{"formula": "Chevrel phase CdMo₆Se₈", "case": "r2SCAN structure", "xc": "r²SCAN + Boltzmann transport with a constant mean free path", "remark": "this method missed its lab check; the bands' parts of the mean Hall coefficient nearly cancel, so unequal scattering could change even its sign", "ordinary low-field Hall coefficient RH for B ∥ a at 295 K (negative for electrons) [×10⁻¹⁰ m³/C]": 6.96, "ordinary Hall coefficient R0 in the low-field limit (T = 295 K, H ∥ c, negative for electrons) [×10⁻¹⁰ m³/C]": 6.49, "ordinary Hall coefficient R0 in the weak-field limit at 295 K, averaged over directions (negative for electron-like carriers) [×10⁻¹⁰ m³/C]": 6.80}
{"formula": "P42/nmc tetragonal Hf₀.₅Zr₀.₅O₂, Sc on 6.25% of cation sites, compensating O vacancies on 1.56% of O sites", "case": "clamped to the polar phase's (111) plane at +3% biaxial strain, in its own lowest orientation, one quasi-random Hf15Zr15Sc2O63 cell", "xc": "r²SCAN+rVV10", "remark": "this method missed its lab check; the tetragonal cell is distorted, and is tetragonal only on average", "energy difference from the polar Pca2_1 film, E − E_film(Pca2_1) [meV per formula unit]": 0.5}
{"formula": "two-atom system of uncharged Si and Hf in free space", "case": "lowest electronic state found, relative to the separate atoms", "xc": "scalar-relativistic Hartree-Fock", "remark": "not checked against measurements", "V(r = 0.6 Å) [eV]": 784.2, "V(r = 0.7 Å) [eV]": 461.1, "V(r = 0.8 Å) [eV]": 290.5}
{"formula": "clean tungsten (110) surface", "case": "reaction HfCl4 → HfCl3* + Cl* at a full inhibitor layer of butylphosphonic acid (bound by BuPO3H2 → PC4H10O3* + ½ H2; 5.4 per nm²), less one molecule per cell,, 1.48 nm² cell", "xc": "rev-vdW-DF2//r²SCAN+rVV10", "remark": "not checked against measurements; the inhibitors move aside, over an unknown barrier; the reference layer relaxed to a lower form", "adsorbed-product state energy with respect to the isolated reactants [eV]": -0.26}